Cl⁻ production by DEA to gas-phase RuClBr₃ with RuBr₃ as the neutral fragment | PBE0-D3(BJ)//ωB97X-D3(BJ) (remark: not checked against measurements) | thermodynamic threshold (T = 0 K): -1.00 eV
gas-phase ion-pair formation e⁻ + InMe2(NHtBu) → InMe2⁻ + NHtBu⁺ (rearranged) + e⁻ | B2GP-PLYP-D3(BJ)//ωB97X-D3(BJ) (remark: not checked against measurements) | thermodynamic threshold (T = 0 K): 6.73 eV